| Crystal | Space group | Case | Method | Remark | Result |
|---|---|---|---|---|---|
| HfZn3 | Pm-3m | - | LDA | - | density of states within about 0.2 eV of the Fermi level 0.607 states/eV per atom; mean Fermi velocity 4.849 10⁵ m/s |
| ordered TiPdIn₀.₅Ga₀.₅ | P6̄m2 | - | HSE06 | - | density of states within about 0.2 eV of the Fermi level 0.569 states/eV per atom |
| STa | Cm | - | PBEsol | - | density of states within about 0.2 eV of the Fermi level 0.180 states/eV per atom; mean Fermi velocity 2.889 10⁵ m/s; Drude plasma energy (mean over directions) 1.603 eV; resistivity times mean free path, ρλ (mean over directions) 71.59 10⁻¹⁶ Ω m² |
| CGeSn₂ | P6₃mc | ε_biax = -3.6% in the (101̄0) plane, all other strains zero | LDA+SOC | - | density of states within about 0.2 eV of the Fermi level 0.178 states/eV per atom |
| AgV₃ | Pm3̄n | - | AM05 | - | density of states within about 0.2 eV of the Fermi level 1.684 states/eV per atom; spin polarisation near the Fermi level 10.87 %; largest spin moment on one atom 0.205 μB |
| C₃MoTaW | P6̄ | - | vdW-DF3-opt2 | - | density of states within about 0.2 eV of the Fermi level 0.395 states/eV per atom |
| NiSiGe | Pmn21 | on the lattice of PtSiGe | LDA | - | density of states within about 0.2 eV of the Fermi level 0.466 states/eV per atom |
| Al₂NiSrZn | I4mm | with the lattice vectors of SrPtZnAl₂ | SCAN | - | density of states within about 0.2 eV of the Fermi level 0.597 states/eV per atom |
| AlCuNb₄ | I422 | - | r2SCAN | - | density of states within about 0.2 eV of the Fermi level 0.809 states/eV per atom |
| AuLaYZn | F4̄3m | - | r2SCAN | - | density of states within about 0.2 eV of the Fermi level 0.654 states/eV per atom; mean Fermi velocity 4.896 10⁵ m/s |
| LaPtNiSi | R3m | - | r2SCAN | - | density of states within about 0.2 eV of the Fermi level 0.455 states/eV per atom; mean Fermi velocity 5.736 10⁵ m/s; Drude plasma energy (mean over directions) 4.948 eV; Drude plasma energy (in the basal plane) 5.672 eV; Drude plasma energy (along c) 3.017 eV; resistivity times mean free path, ρλ (mean over directions) 13.40 10⁻¹⁶ Ω m² |
| Mo4GaGe | P4/mmm | - | HISS+SOC | - | density of states within about 0.2 eV of the Fermi level 0.554 states/eV per atom |
| MnPt5 | Cmmm | - | MS-B86bl | - | density of states within about 0.2 eV of the Fermi level 0.941 states/eV per atom; spin polarisation near the Fermi level 17.17 %; largest spin moment on one atom 4.000 μB |
| Ni2PdGe | P4/mmm | - | HSE06 | - | density of states within about 0.2 eV of the Fermi level 0.263 states/eV per atom; mean Fermi velocity 2.406 10⁵ m/s |
| As₃SSc₄ | Cmmm | with the lattice vectors of Sc₄As₃Se | LAK | - | density of states within about 0.2 eV of the Fermi level 0.242 states/eV per atom |
| NiSi | C2/m | - | LDA | - | density of states within about 0.2 eV of the Fermi level 0.395 states/eV per atom; mean Fermi velocity 7.867 10⁵ m/s |
| Cu₂InRh | P4/mmm | - | LDA | - | density of states within about 0.2 eV of the Fermi level 0.240 states/eV per atom; mean Fermi velocity 6.719 10⁵ m/s |
| AlRu | P4mm | with the lattice vectors of AgAl | AM05 | doubtful: a control may not isolate what it is meant to, or may not be quite as described | density of states within about 0.2 eV of the Fermi level 0.812 states/eV per atom |
| HfPt | P4/nmm | - | r2SCAN | - | density of states within about 0.2 eV of the Fermi level 0.702 states/eV per atom; mean Fermi velocity 4.218 10⁵ m/s |
| SbGa3P4 | P3m1 | - | LDA | - | density of states within about 0.2 eV of the Fermi level 0.312 states/eV per atom |
| AlC₂MgW₄ | P6̄m2 | - | HSE06 | - | density of states within about 0.2 eV of the Fermi level 0.459 states/eV per atom |
| HfNb₂Te₆ | P3̄1m | - | SCAN+rVV10 | - | density of states within about 0.2 eV of the Fermi level 0.583 states/eV per atom |
| ordered Sn₀.₅Ge₀.₂₅Si₀.₂₅ | C2 | - | PBEsol | - | density of states within about 0.2 eV of the Fermi level 0.020 states/eV per atom |
| 1T-NbTe₂ | P3̄m1 | at a pressure of 1 GPa | LDA (VWN) | - | density of states within about 0.2 eV of the Fermi level 0.681 states/eV per atom; mean Fermi velocity 4.313 10⁵ m/s |